crystal  system  method  remark  result
amorphous In-Ga-Zn oxide (In:Ga:Zn = 2:1:1)  O atom (bonded to 1 In and 2 Ga at 1.86 to 2.19 Å) (the higher in coupling of 2 such), defect-free, quenched sample 6  r²SCAN  such values missed their lab check; a learned potential made the glass  NQCC C_Q for ¹⁷O 5.69 MHz; asymmetry parameter η of the electric field gradient tensor 0.74
In-Ga-Zn oxide (amorphous, 5:1:6 metal atomic ratio)  O atom (bonded to 1 In, 1 Ga and 2 Zn; 3.92 Å from the defect) at an O vacancy (charge +2; the missing O was bonded to 2 In and 1 Zn; nearest metals Zn at 2.1 Å, In at 2.4 Å, In at 2.4 Å, Zn at 3.0 Å and In at 3.3 Å)  HSE06 on r2SCAN geometries  such values missed their lab check; a learned potential made the glass; includes a lasting rearrangement of the glass; the sign means little, as η is near 1  NQCC C_Q for ¹⁷O -1.86 MHz
a-InGaO (In:Ga = 1:1)  O atom (neighbours Ga at 1.81 Å (which has 4 O), In at 2.11 Å (5 O), In at 2.16 Å (5 O); 2.61 Å from the defect) at an O vacancy holding one H (charge +1; as H on metal; the missing O was bonded to 1 In and 3 Ga; nearest metals Ga at 1.8 Å, In at 2.0 Å, Ga at 2.5 Å, Ga at 2.7 Å and Ga at 3.0 Å)  HSE06 on r2SCAN geometries  such values missed their lab check; a learned potential made the glass  NQCC C_Q for ¹⁷O 6.10 MHz; asymmetry parameter η of the electric field gradient tensor 0.66
amorphous In-Ga-Zn oxide (In:Ga:Zn = 3:1:2)  O atom (bonded to 1 In and 2 Zn at 1.88 to 2.14 Å), defect-free, quenched sample 2  r2SCAN with semicore states  such values missed their lab check; a learned potential made the glass; the sign means little, as η is near 1  NQCC C_Q for ¹⁷O -1.71 MHz
a-GaZnO (Ga:Zn = 1:5)  O atom (bonded to 4 Zn; 3.88 Å from the defect) at interstitial H (charge -1; as a hydroxyl; nearest metals Zn at 2.4 Å, Zn at 2.4 Å, Zn at 2.4 Å, Ga at 2.9 Å and Zn at 2.9 Å)  LAK on r2SCAN geometries  such values missed their lab check; a learned potential made the glass; metals trap two of the electrons, and in HSE06 such forms are almost never as stable as charge +1  NQCC C_Q for ¹⁷O 1.60 MHz
In2O3 in the amorphous phase  O atom (bonded to 4 In at 2.18 to 2.31 Å) (the higher in coupling of 2 such), defect-free, quenched sample 4  r²SCAN  such values missed their lab check; a learned potential made the glass  NQCC C_Q for ¹⁷O 2.93 MHz; asymmetry parameter η of the electric field gradient tensor 0.55
amorphous In-Ga-Zn oxide (In:Ga:Zn = 2:2:1)  O atom (bonded to 1 Ga and 2 Zn at 1.84 to 1.95 Å), defect-free, quenched sample 5  HSE06 on r2SCAN geometries  such values missed their lab check; a learned potential made the glass; the sign means little, as η is near 1  NQCC C_Q for ¹⁷O -3.64 MHz
amorphous In-Zn oxide (In:Zn = 1:3)  O atom (bonded to 2 In and 2 Zn; 3.13 Å from the defect) at interstitial H (charge +1; as a hydroxyl; nearest metals Zn at 2.5 Å, Zn at 2.5 Å, Zn at 2.5 Å, Zn at 2.6 Å and Zn at 2.7 Å)  HSE06 on r2SCAN geometries  such values missed their lab check; a learned potential made the glass  NQCC C_Q for ¹⁷O -2.02 MHz
amorphous In-Ga-Zn oxide (In:Ga:Zn = 1:1:4)  O atom (bonded to 1 In and 3 Zn; 3.63 Å from the defect) at interstitial H (charge -1; as H on metal; nearest metals Ga at 1.5 Å, In at 2.3 Å, Zn at 2.5 Å, Zn at 2.5 Å and Zn at 3.1 Å)  HSE06 on r2SCAN geometries  such values missed their lab check; a learned potential made the glass; usually not the lowest form at this charge; includes a lasting rearrangement of the glass  NQCC C_Q for ¹⁷O -1.29 MHz
amorphous phase of InGaZnO4 (270 K/ps quench)  O atom (neighbours Ga at 1.89 Å (which has 4 O), Ga at 1.91 Å (4 O), Ga at 1.98 Å (4 O); 1.68 Å from the defect) at an O vacancy (charge +2; the missing O was bonded to 1 In and 2 Ga; nearest metals Ga at 1.6 Å, Ga at 2.1 Å, In at 2.3 Å, In at 3.3 Å and Zn at 3.6 Å)  HSE06 on r2SCAN geometries  such values missed their lab check; a learned potential made the glass; includes a lasting rearrangement of the glass  NQCC C_Q for ¹⁷O 6.50 MHz; asymmetry parameter η of the electric field gradient tensor 0.48
a-InGaO (In:Ga = 1:2)  O atom (bonded to 1 In and 3 Ga; to 1 In and 2 Ga without the defect; 2.38 Å from the defect) at an O vacancy holding one H (charge -1; as H on metal; the missing O was bonded to 4 Ga; nearest metals Ga at 1.7 Å, Ga at 2.0 Å, Ga at 2.2 Å, Ga at 2.2 Å and Ga at 3.3 Å)  r²SCAN  such values missed their lab check; a learned potential made the glass; it may ionize in a larger cell; metals trap two of the electrons, and in HSE06 such forms are almost never as stable as charge +1  NQCC C_Q for ¹⁷O -3.00 MHz; asymmetry parameter η of the electric field gradient tensor 0.41
a-InZnO (In:Zn = 1:1)  O atom (bonded to 1 In and 3 Zn at 1.87 to 2.27 Å), defect-free, quenched sample 3  r2SCAN with semicore states  such values missed their lab check; a learned potential made the glass  NQCC C_Q for ¹⁷O 3.10 MHz
In-Ga-Zn oxide (amorphous, 10:1:1 metal atomic ratio)  O atom (bonded to 4 In; 2.75 Å from the defect) at an O vacancy holding two H (charge +2; as one H on metal and a hydroxyl; the missing O was bonded to 4 In; nearest metals In at 2.1 Å, In at 2.2 Å, In at 2.3 Å, In at 2.3 Å and In at 3.4 Å)  r²SCAN  such values missed their lab check; a learned potential made the glass  NQCC C_Q for ¹⁷O -1.42 MHz; asymmetry parameter η of the electric field gradient tensor 0.88
In-Ga-Zn oxide (amorphous, 4:2:3 metal atomic ratio)  O atom (bonded to 4 In; to 3 In without the defect; 3.28 Å from the defect) at an O vacancy (charge 0; the missing O was bonded to 3 In; nearest metals In at 1.6 Å, In at 2.0 Å, In at 2.2 Å, Ga at 3.0 Å and Zn at 3.2 Å)  r²SCAN  such values missed their lab check; a learned potential made the glass  NQCC C_Q for ¹⁷O 2.32 MHz; asymmetry parameter η of the electric field gradient tensor 0.34
In-Ga-Zn oxide (amorphous, 3:2:1 metal atomic ratio)  O atom (bonded to 2 In, 1 Ga and 1 Zn; to 1 In, 1 Ga and 1 Zn without the defect; 3.91 Å from the defect) at an O vacancy (charge 0; the missing O was bonded to 2 In and 2 Ga; nearest metals In at 1.9 Å, Ga at 2.2 Å, In at 2.3 Å, Ga at 2.4 Å and In at 2.9 Å)  r²SCAN  such values missed their lab check; a learned potential made the glass; the sign means little, as η is near 1  NQCC C_Q for ¹⁷O 2.55 MHz; asymmetry parameter η of the electric field gradient tensor 0.97
In-Ga-Zn oxide (amorphous, 1:1:2 metal atomic ratio)  O atom (bonded to 1 In, 1 Ga and 1 Zn; 2.94 Å from the defect) at interstitial H (charge -1; as H on metal; nearest metals Zn at 1.7 Å, In at 1.9 Å, Zn at 2.7 Å, Ga at 2.9 Å and Zn at 3.4 Å)  HSE06 on r2SCAN geometries  such values missed their lab check; a learned potential made the glass; usually not the lowest form at this charge; includes a lasting rearrangement of the glass; the sign means little, as η is near 1  NQCC C_Q for ¹⁷O -3.52 MHz
a-GaZnO (Ga:Zn = 2:1)  O atom (neighbours Ga at 1.84 Å (which has 4 O), Ga at 1.84 Å (4 O), Zn at 2.05 Å (4 O); 2.13 Å from the defect) at an O vacancy (charge +2; the missing O was bonded to 1 Ga and 2 Zn; nearest metals Ga at 1.9 Å, Zn at 2.9 Å, Ga at 2.9 Å, Zn at 3.0 Å and Zn at 3.1 Å)  LAK on r2SCAN geometries  such values missed their lab check; a learned potential made the glass  NQCC C_Q for ¹⁷O 4.11 MHz; asymmetry parameter η of the electric field gradient tensor 0.80
In-Ga-Zn oxide (amorphous, 1:2:1 metal atomic ratio)  O atom (bonded to 1 In, 1 Ga and 1 Zn at 1.82 to 2.20 Å), defect-free, quenched sample 2  LAK on r2SCAN geometries  such values missed their lab check; a learned potential made the glass  NQCC C_Q for ¹⁷O 4.94 MHz
In-Ga-Zn oxide (amorphous, 3:1:1 metal atomic ratio)  O atom (bonded to 2 In and 1 Ga; to 3 In and 1 Ga without the defect; 3.28 Å from the defect) at interstitial H (charge -1; as a hydroxyl; nearest metals In at 2.7 Å, In at 2.7 Å, In at 2.9 Å, In at 3.0 Å and Ga at 3.0 Å)  r²SCAN  such values missed their lab check; a learned potential made the glass; metals trap two of the electrons, and in HSE06 such forms are almost never as stable as charge +1  NQCC C_Q for ¹⁷O 5.93 MHz; asymmetry parameter η of the electric field gradient tensor 0.25
a-GaZnO (Ga:Zn = 1:1)  O atom (bonded to 2 Ga and 1 Zn; to 2 Ga and 2 Zn without the defect; 3.59 Å from the defect) at interstitial H (charge -1; as a hydroxyl; nearest metals Ga at 2.4 Å, Zn at 2.4 Å, Ga at 2.7 Å, Ga at 2.8 Å and Ga at 2.8 Å)  LAK on r2SCAN geometries  such values missed their lab check; a learned potential made the glass; metals trap two of the electrons, and in HSE06 such forms are almost never as stable as charge +1; includes a lasting rearrangement of the glass  NQCC C_Q for ¹⁷O 2.94 MHz
a-InZnO (In:Zn = 1:2)  O atom (bonded to 2 In and 1 Zn; 3.94 Å from the defect) at an O vacancy (charge +2; the missing O was bonded to 4 In; nearest metals In at 2.1 Å, In at 2.2 Å, In at 2.4 Å, In at 2.8 Å and Zn at 3.0 Å)  r²SCAN  such values missed their lab check; a learned potential made the glass; includes a lasting rearrangement of the glass  NQCC C_Q for ¹⁷O 4.68 MHz; asymmetry parameter η of the electric field gradient tensor 0.37
In-Ga-Zn oxide (amorphous, 5:1:3 metal atomic ratio)  O atom (bonded to 2 In and 2 Zn; 2.88 Å from the defect) at an O vacancy holding one H (charge -1; as H on metal; the missing O was bonded to 1 Ga and 2 Zn; nearest metals In at 1.6 Å, In at 1.8 Å, Zn at 1.9 Å, Zn at 3.5 Å and In at 3.6 Å)  r²SCAN  such values missed their lab check; a learned potential made the glass; it may ionize in a larger cell; metals trap two of the electrons, and in HSE06 such forms are almost never as stable as charge +1  NQCC C_Q for ¹⁷O 1.92 MHz; asymmetry parameter η of the electric field gradient tensor 0.30
amorphous In-Ga oxide (In:Ga = 2:1)  O atom (bonded to 3 Ga; 3.21 Å from the defect) at interstitial H (charge -1; as a hydroxyl; nearest metals Ga at 2.4 Å, In at 2.6 Å, In at 2.6 Å, Ga at 2.8 Å and In at 2.9 Å)  r²SCAN  such values missed their lab check; a learned potential made the glass; metals trap two of the electrons, and in HSE06 such forms are almost never as stable as charge +1  NQCC C_Q for ¹⁷O 6.15 MHz; asymmetry parameter η of the electric field gradient tensor 0.75
In-Ga-Zn oxide (amorphous, 1:3:2 metal atomic ratio)  O atom (bonded to 1 In and 3 Zn; 2.80 Å from the defect) at an O vacancy holding one H (charge +1; as H on metal; the missing O was bonded to 2 Ga and 1 Zn; nearest metals Ga at 1.7 Å, Zn at 1.9 Å, Ga at 2.1 Å, Ga at 2.9 Å and In at 3.5 Å)  r²SCAN  such values missed their lab check; a learned potential made the glass  NQCC C_Q for ¹⁷O 1.76 MHz; asymmetry parameter η of the electric field gradient tensor 0.45
In-Ga-Zn oxide (amorphous, 2:1:3 metal atomic ratio)  O atom (bonded to 2 Ga and 2 Zn; 3.50 Å from the defect) at an O vacancy (charge +2; the missing O was bonded to 1 In, 1 Ga and 2 Zn; nearest metals Zn at 1.8 Å, In at 2.1 Å, Zn at 2.5 Å, Ga at 2.7 Å and Zn at 3.1 Å)  HSE06 on r2SCAN geometries  such values missed their lab check; a learned potential made the glass; includes a lasting rearrangement of the glass  NQCC C_Q for ¹⁷O 3.10 MHz
Ga2O3 in the amorphous phase  O atom (bonded to 3 Ga; 3.52 Å from the defect) at interstitial H (charge -1; as H on metal; nearest metals Ga at 1.5 Å, Ga at 3.0 Å, Ga at 3.1 Å, Ga at 3.1 Å and Ga at 3.2 Å)  r²SCAN  such values missed their lab check; a learned potential made the glass; usually not the lowest form at this charge; the sign means little, as η is near 1  NQCC C_Q for ¹⁷O 4.51 MHz; asymmetry parameter η of the electric field gradient tensor 0.94